Computed values

intermetallic La2IrIn8 (Cmmm, no. 65), Hf dopant on a La site, 1 in 6; r²SCAN+SOC (remark: doubtful: it includes the strain energy of another functional's geometry); energy of substitution: 2.07 eV
Ti5NbCN5 (P3m1, no. 156), neutral C self-interstitial, 48-atom cell; r2SCAN meta-GGA; maximum host-atom displacement Δr_max: 0.238 Å
SbVS4 (C2/m, no. 12); PBEsol+DMFT; maximum PM-phase persistent d-shell moment: 1.525 μ_B; maximum equal-time d-shell moment: 2.163 μ_B; mass enhancement factor: 3.236
Be3ZnS2Se2 (Cmm2), neutral Se-on-Be antisite (site 2 of 2), 32-atom cell; HSE06 hybrid DFT; average outward breathing displacement of the defect's nearest neighbours: 0.338 Å; maximum host-atom displacement Δr_max: 0.419 Å